Simulation summary

KTaO3 in R-3 / r²SCAN, harmonic / lowest Γ-point optical phonon frequency (r2SCAN, negative if imaginary) 97 cm-1 / largest vibrational wavenumber at the Brillouin-zone centre (r2SCAN, LO shift omitted) 791 cm-1 / minimum r2SCAN phonon frequency at cell-doubling zone-boundary points (negative if imaginary) 38 cm-1 / most negative vibrational frequency with the r2SCAN meta-GGA (0 if all frequencies are real) 0 cm-1 / maximum phonon frequency (r2SCAN) 799 cm-1 / r2SCAN phonon frequency averaged over all modes 338 cm-1; vs lab value: KTaO3 (phase not stated): highest zone-centre phonon = 837 cm⁻¹ (12 K, LO4 mode, infrared)
Rb₄Ge₉ in No. 107 / r²SCAN, harmonic / lowest Γ-point optical phonon frequency (r2SCAN, negative if imaginary) -17 cm-1 / largest vibrational wavenumber at the Brillouin-zone centre (r2SCAN, LO shift omitted) 244 cm-1 / minimum r2SCAN phonon frequency at cell-doubling zone-boundary points (negative if imaginary) -26 cm-1 / most negative vibrational frequency with the r2SCAN meta-GGA (0 if all frequencies are real) -26 cm-1 / maximum phonon frequency (r2SCAN) 245 cm-1
La₃Ti₄O₁₂ in No. 204 / r²SCAN, harmonic / lowest Γ-point optical phonon frequency (r2SCAN, negative if imaginary) 67 cm-1 / largest vibrational wavenumber at the Brillouin-zone centre (r2SCAN, LO shift omitted) 726 cm-1 / minimum r2SCAN phonon frequency at cell-doubling zone-boundary points (negative if imaginary) 20 cm-1 / most negative vibrational frequency with the r2SCAN meta-GGA (0 if all frequencies are real) 0 cm-1 / maximum phonon frequency (r2SCAN) 782 cm-1 / r2SCAN phonon frequency averaged over all modes 329 cm-1